Calculated properties

amorphous In-Ga-Zn oxide (In:Ga:Zn = 1:3:6), Zn atom (bonded to 4 O at 1.90 to 2.08 Å), defect-free, quenched sample 3 by DFT-r2SCAN (remark: such values missed their lab check; a learned potential made the glass) → electric quadrupole interaction constant C_Q(⁶⁷Zn) -16.4 MHz, EFG asymmetry parameter η 0.69
a-In–Ga–Zn–O with cation ratio In:Ga:Zn = 1:1:2, Zn atom (bonded to 4 O at 1.90 to 2.14 Å), defect-free, melt-quenched sample 6 by DFT-r2SCAN (remark: such values missed their lab check; a learned potential made the glass) → electric quadrupole interaction constant C_Q(⁶⁷Zn) 34.1 MHz, EFG asymmetry parameter η 0.75
a-In–Ga–Zn–O with cation ratio In:Ga:Zn = 2:1:3, Zn atom (bonded to 4 O; 3.66 Å from the defect) at an O vacancy holding one H (charge -1; as H on metal; the missing O was bonded to 1 In, 2 Ga and 1 Zn; nearest metals Ga at 1.3 Å, In at 1.7 Å, Zn at 2.7 Å, Ga at 3.1 Å and Zn at 3.3 Å) by DFT-r2SCAN (remark: such values missed their lab check; a learned potential made the glass; metals trap two of the electrons, and in HSE06 such forms are almost never as stable as charge +1) → electric quadrupole interaction constant C_Q(⁶⁷Zn) 26.5 MHz, EFG asymmetry parameter η 0.23
a-In–Ga–Zn–O with cation ratio In:Ga:Zn = 1:1:4, Zn atom (bonded to 4 O; 3.36 Å from the defect) at an O vacancy (charge 0; the missing O was bonded to 1 Ga and 3 Zn; nearest metals Zn at 1.5 Å, Ga at 1.6 Å, Zn at 2.2 Å, Zn at 2.6 Å and Zn at 2.8 Å) by HSE06 on r2SCAN geometries (remark: such values missed their lab check; a learned potential made the glass; includes a lasting rearrangement of the glass) → electric quadrupole interaction constant C_Q(⁶⁷Zn) -18.9 MHz
non-crystalline InGaZnO4, Zn atom (bonded to 4 O and 1 H; to 5 O without the defect; 1.75 Å from the defect) at interstitial H (charge -1; as H on metal; nearest metals Zn at 1.6 Å, Zn at 1.8 Å, Ga at 2.6 Å, Zn at 2.7 Å and In at 3.2 Å) by HSE06 on r2SCAN geometries (remark: such values missed their lab check; a learned potential made the glass; usually not the lowest form at this charge) → electric quadrupole interaction constant C_Q(⁶⁷Zn) -15.1 MHz
amorphous In-Ga-Zn oxide (In:Ga:Zn = 2:3:1), Zn atom (neighbours O at 1.94, 1.94 and 1.98 Å; H at 1.62 Å; nearest metal Zn at 2.88 Å; 1.62 Å from the defect) at interstitial H (charge -1; as H on metal; nearest metals Zn at 1.6 Å, Ga at 1.9 Å, Zn at 2.3 Å, Ga at 2.8 Å and Ga at 3.0 Å) by LAK on r2SCAN geometries (remark: such values missed their lab check; a learned potential made the glass; usually not the lowest form at this charge; the sign means little, as η is near 1) → electric quadrupole interaction constant C_Q(⁶⁷Zn) -8.0 MHz, EFG asymmetry parameter η 0.96
a-In–Ga–Zn–O with cation ratio In:Ga:Zn = 3:1:2, Zn atom (bonded to 4 O; 3.59 Å from the defect) at an O vacancy holding two H (charge 0; as two H on metals; the missing O was bonded to 4 In; nearest metals In at 1.9 Å, In at 2.2 Å, In at 2.4 Å, In at 2.4 Å and Ga at 3.4 Å) by DFT-r2SCAN (remark: such values missed their lab check; a learned potential made the glass) → electric quadrupole interaction constant C_Q(⁶⁷Zn) -26.4 MHz, EFG asymmetry parameter η 0.11
amorphous In-Zn oxide (In:Zn = 1:3), Zn atom (bonded to 4 O; 3.69 Å from the defect) at an O vacancy holding one H (charge +1; as H on metal; the missing O was bonded to 1 In and 3 Zn; nearest metals In at 1.9 Å, Zn at 2.0 Å, Zn at 2.0 Å, Zn at 2.3 Å and Zn at 3.4 Å) by DFT-r2SCAN (remark: such values missed their lab check; a learned potential made the glass; includes a lasting rearrangement of the glass) → electric quadrupole interaction constant C_Q(⁶⁷Zn) 30.1 MHz, EFG asymmetry parameter η 0.35
amorphous In-Zn oxide (In:Zn = 1:1), Zn atom (bonded to 4 O; 2.52 Å from the defect) at interstitial H (charge +1; as a hydroxyl; nearest metals Zn at 2.5 Å, Zn at 2.5 Å, In at 2.8 Å, In at 2.9 Å and In at 3.1 Å) by DFT-r2SCAN (remark: such values missed their lab check; a learned potential made the glass) → electric quadrupole interaction constant C_Q(⁶⁷Zn) 25.2 MHz, EFG asymmetry parameter η 0.28
amorphous In-Ga-Zn oxide (In:Ga:Zn = 2:2:1), Zn atom (bonded to 4 O; 2.39 Å from the defect) at interstitial H (charge -1; as a hydroxyl; nearest metals Zn at 2.4 Å, Zn at 2.5 Å, In at 2.8 Å, In at 2.9 Å and In at 2.9 Å) by LAK on r2SCAN geometries (remark: such values missed their lab check; a learned potential made the glass; metals trap two of the electrons, and in HSE06 such forms are almost never as stable as charge +1; includes a lasting rearrangement of the glass) → electric quadrupole interaction constant C_Q(⁶⁷Zn) 19.3 MHz
a-In–Ga–Zn–O with cation ratio In:Ga:Zn = 2:1:1, Zn atom (bonded to 4 O at 1.93 to 2.02 Å), defect-free, melt-quenched sample 5 by HSE06 on r2SCAN geometries (remark: such values missed their lab check; a learned potential made the glass) → electric quadrupole interaction constant C_Q(⁶⁷Zn) -18.6 MHz
a-In–Ga–Zn–O with cation ratio In:Ga:Zn = 5:1:6, Zn atom (bonded to 5 O; to 4 O without the defect; 2.61 Å from the defect) at interstitial H (charge +1; as a hydroxyl; nearest metals Zn at 2.6 Å, Ga at 2.7 Å, Zn at 2.8 Å, Zn at 2.8 Å and In at 2.9 Å) by HSE06 on r2SCAN geometries (remark: such values missed their lab check; a learned potential made the glass) → electric quadrupole interaction constant C_Q(⁶⁷Zn) -27.7 MHz
amorphous InZnO_x (In/Zn = 1/5), Zn atom (bonded to 5 O; 2.42 Å from the defect) at interstitial H (charge +1; as a hydroxyl; nearest metals Zn at 2.4 Å, Zn at 2.4 Å, Zn at 2.6 Å, Zn at 2.7 Å and Zn at 2.7 Å) by HSE06 on r2SCAN geometries (remark: such values missed their lab check; a learned potential made the glass) → electric quadrupole interaction constant C_Q(⁶⁷Zn) -12.9 MHz
amorphous In-Ga-Zn oxide (In:Ga:Zn = 1:3:2), Zn atom (neighbours O at 1.96, 2.00 and 2.00 Å; H at 1.69 and 2.07 Å; nearest metal Ga at 2.94 Å; 1.69 Å from the defect) at an O vacancy holding two H (charge 0; as two H on metals; the missing O was bonded to 1 In, 1 Ga and 2 Zn; nearest metals Zn at 1.7 Å, Ga at 1.9 Å, Zn at 2.3 Å, In at 2.4 Å and Zn at 3.5 Å) by LAK on r2SCAN geometries (remark: such values missed their lab check; a learned potential made the glass) → electric quadrupole interaction constant C_Q(⁶⁷Zn) -9.7 MHz, EFG asymmetry parameter η 0.64
a-In–Ga–Zn–O with cation ratio In:Ga:Zn = 2:1:2, Zn atom (bonded to 4 O; to 5 O without the defect; 3.23 Å from the defect) at an O vacancy holding one H (charge +1; as H on metal; the missing O was bonded to 1 In and 2 Ga; nearest metals Ga at 2.1 Å, Ga at 2.4 Å, In at 2.7 Å, Zn at 3.2 Å and Zn at 3.2 Å) by LAK on r2SCAN geometries (remark: such values missed their lab check; a learned potential made the glass) → electric quadrupole interaction constant C_Q(⁶⁷Zn) -18.2 MHz
amorphous GaZnO_x (Ga/Zn = 2/1), Zn atom (bonded to 4 O; to 5 O without the defect; 2.57 Å from the defect) at an O vacancy (charge +2; the missing O was bonded to 2 Ga and 2 Zn; nearest metals Ga at 1.8 Å, Zn at 2.3 Å, Zn at 2.6 Å, Ga at 2.6 Å and Zn at 3.0 Å) by HSE06 on r2SCAN geometries (remark: such values missed their lab check; a learned potential made the glass; includes a lasting rearrangement of the glass) → electric quadrupole interaction constant C_Q(⁶⁷Zn) 23.6 MHz
amorphous GaZnO_x (Ga/Zn = 1/5), Zn atom (bonded to 4 O at 1.88 to 2.07 Å), defect-free, melt-quenched sample 2 by DFT-r2SCAN (remark: such values missed their lab check; a learned potential made the glass) → electric quadrupole interaction constant C_Q(⁶⁷Zn) -16.1 MHz, EFG asymmetry parameter η 0.38
amorphous GaZnO_x (Ga/Zn = 1/2), Zn atom (bonded to 3 O; to 4 O without the defect; 1.98 Å from the defect) at an O vacancy (charge 0; the missing O was bonded to 1 Ga and 3 Zn; nearest metals Zn at 1.5 Å, Ga at 1.7 Å, Zn at 2.0 Å, Zn at 3.1 Å and Zn at 3.2 Å) by HSE06 on r2SCAN geometries (remark: such values missed their lab check; a learned potential made the glass) → electric quadrupole interaction constant C_Q(⁶⁷Zn) -37.0 MHz
amorphous GaZnO_x (Ga/Zn = 1/1), Zn atom (neighbours O at 1.94, 1.98 and 2.01 Å; H at 1.70 Å; nearest metal Ga at 2.81 Å; 1.7 Å from the defect) at an O vacancy holding two H (charge 0; as two H on metals; the missing O was bonded to 2 Ga and 1 Zn; nearest metals Ga at 1.8 Å, Zn at 1.9 Å, Ga at 2.2 Å, Zn at 3.2 Å and Ga at 3.2 Å) by HSE06 on r2SCAN geometries (remark: such values missed their lab check; a learned potential made the glass) → electric quadrupole interaction constant C_Q(⁶⁷Zn) 17.1 MHz, EFG asymmetry parameter η 0.49
amorphous In-Ga-Zn oxide (In:Ga:Zn = 4:2:3), Zn atom (neighbours O at 1.93, 2.03, 2.31 and 2.31 Å; H at 1.61 Å; nearest metal In at 3.16 Å; 1.61 Å from the defect) at an O vacancy holding one H (charge -1; as H on metal; the missing O was bonded to 3 In and 1 Zn; nearest metals In at 1.9 Å, In at 2.2 Å, In at 2.2 Å, In at 2.4 Å and Zn at 2.9 Å) by LAK on r2SCAN geometries (remark: such values missed their lab check; a learned potential made the glass; it may ionize in a larger cell; metals trap two of the electrons, and in HSE06 such forms are almost never as stable as charge +1) → electric quadrupole interaction constant C_Q(⁶⁷Zn) 26.3 MHz, EFG asymmetry parameter η 0.26
amorphous In-Ga-Zn oxide (In:Ga:Zn = 5:1:3), Zn atom (bonded to 4 O; 3.75 Å from the defect) at interstitial H (charge -1; as H on metal; nearest metals Zn at 1.7 Å, Ga at 1.7 Å, Zn at 2.8 Å, Zn at 2.9 Å and Ga at 3.1 Å) by LAK on r2SCAN geometries (remark: such values missed their lab check; a learned potential made the glass; usually not the lowest form at this charge; includes a lasting rearrangement of the glass) → electric quadrupole interaction constant C_Q(⁶⁷Zn) 25.0 MHz